formula; case; functional; remark; Δω_harm (²⁸Si→³⁰Si at defect Si) [1/cm]; Δν_harm (¹²C→¹³C, one C at 2.10 Å from defect Si) [1/cm]
4H-CSi; nearest-neighbor Si_C–Nᵢ pair, 4H polytype, charge +1, C1 symmetry, local vibrational mode: the 4th highest of 5, mostly of atoms other than the defect's N and Si, in a phonon gap; DFT (r2SCAN); its lab check passed, but had no case like this; -0.8; -12.8